{"compound": "CaIn", "space_group": "Pm-3m", "system": "on the lattice of CaLi", "method": "LDA", "bulk modulus [GPa]": 27}
{"compound": "Pu4BiN3", "space_group": "Pm-3m", "method": "PET-OMat-S (machine-learned potential)", "bulk modulus [GPa]": 90}
{"compound": "Sr3Al2Sn4", "space_group": "C2/m", "method": "r2SCAN", "bulk modulus [GPa]": 41}
{"compound": "Sr2LuRuO6", "space_group": "P4/mmm", "method": "SevenNet-0 (machine-learned potential)", "remark": "not the ground state", "bulk modulus [GPa]": 129}
{"compound": "RbCrSe2", "space_group": "R-3m", "method": "WC", "bulk modulus [GPa]": 49}
{"compound": "C18H15ClF3NO", "space_group": "P1", "method": "SevenNet-l3i5+D3(BJ) (machine-learned potential)", "bulk modulus [GPa]": 11}
{"compound": "WO3 (tungsten(VI) oxide)", "space_group": "R-3c", "system": "in the TeO3 lattice", "method": "r2SCAN", "bulk modulus [GPa]": 100, "measured": "unstrained WO3 (P21/c): bulk modulus 27 GPa"}
{"compound": "La4Zn3", "space_group": "R-3", "method": "PBEsol", "bulk modulus [GPa]": 46}
{"compound": "MoB3 (molybdenum triboride)", "space_group": "R-3m", "method": "PBEsol", "bulk modulus [GPa]": 283}
{"compound": "CaAl2", "space_group": "R-3m", "method": "LDA", "remark": "doubtful: it relaxed to a cell whose proportions differ from the given one's by over 8%", "bulk modulus [GPa]": 43, "measured": "CaAl2 (Fd-3m): bulk modulus 47 GPa"}
{"compound": "TiCo2NiSi5", "space_group": "P3m1", "method": "MACE-MPA-0 (machine-learned potential)", "bulk modulus [GPa]": 165}
{"compound": "Mg7S5SeTe", "space_group": "R3m", "method": "MACE-MPA-0 (machine-learned potential)", "bulk modulus [GPa]": 66}
{"compound": "MnGaSi", "space_group": "Pnma", "method": "MACE-MPA-0 (machine-learned potential)", "bulk modulus [GPa]": 128}
{"compound": "Fe6GaGe", "space_group": "P4/mmm", "method": "PBEsol", "bulk modulus [GPa]": 207}
{"compound": "TiSb (titanium monoantimonide)", "space_group": "P213", "method": "r2SCAN", "bulk modulus [GPa]": 111}
{"compound": "C4H20B4F2N2O6", "space_group": "P-1", "system": "under 3 GPa", "method": "r2SCAN+D3(BJ)", "bulk modulus [GPa]": 37}
{"compound": "Fe8GaGe2", "space_group": "Immm", "method": "PET-OMat-S (machine-learned potential)", "remark": "doubtful: it relaxed to a cell whose proportions differ from the given one's by over 8%", "bulk modulus [GPa]": 119}
{"compound": "ScSiSe3", "space_group": "P-31m", "method": "PET-OMAD-S+D3(BJ) (machine-learned potential)", "bulk modulus [GPa]": 42}
{"compound": "YHfNi2", "space_group": "P4/mmm", "method": "MACE-MPA-0 (machine-learned potential)", "bulk modulus [GPa]": 96}
{"compound": "Ag2SnSbSe4", "space_group": "P2/m", "method": "PET-OMat-S (machine-learned potential)", "bulk modulus [GPa]": 57}
{"compound": "Zn2Si2Bi3Sb", "space_group": "C2", "method": "r2SCAN", "bulk modulus [GPa]": 48}
{"compound": "1T-tantalum disulfide", "space_group": "P-3m1", "method": "r2SCAN+rVV10", "bulk modulus [GPa]": 50}
{"compound": "Pd2AgCu3", "space_group": "P4/mmm", "method": "PBEsol", "bulk modulus [GPa]": 166}
{"compound": "CaLa2SiO6", "space_group": "R-3", "method": "r2SCAN", "bulk modulus [GPa]": 158}
{"compound": "Li4Au3Sb", "space_group": "I4/mmm", "method": "r2SCAN", "bulk modulus [GPa]": 56}
{"compound": "V2CSb", "space_group": "P63/mmc", "system": "on the lattice of Ti2CSb", "method": "PET-OMat-S (machine-learned potential)", "bulk modulus [GPa]": 67}
{"compound": "W2CoNi2Si4", "space_group": "P3m1", "method": "PBEsol", "bulk modulus [GPa]": 200}
{"compound": "ordered MgS0.125Se0.875", "space_group": "P3m1", "method": "SevenNet-0 (machine-learned potential)", "bulk modulus [GPa]": 47}
{"compound": "CaLaNi4As4", "space_group": "P4/mmm", "method": "PBEsol", "bulk modulus [GPa]": 109}
{"compound": "CsCdInCl6", "space_group": "P312", "method": "optPBE-vdW", "bulk modulus [GPa]": 18}
{"compound": "Ta7Ni", "space_group": "Im-3m", "method": "PET-OMat-S (machine-learned potential)", "bulk modulus [GPa]": 193}
{"compound": "Ti4RuPt", "space_group": "P4/mmm", "method": "MACE-MPA-0 (machine-learned potential)", "bulk modulus [GPa]": 181}